Simulation summary

| Formula | Space group | Method | Calculated energy band gap [eV] |
|---|---|---|---|
| HgCdCl2 | R-3m | r2SCAN+rVV10 | 1.55 |
| Tl₂Cu₃PdF₁₂ | C2 | DFT-HSE06 | 3.14 |
| Rb₂NbI₅Cl | I4mm | DFT-HSE06 | 1.52 |
| C₆H₁₂Cl₂CuN₄O₄ | P2₁/c | DFT-HSE06 | 3.88 |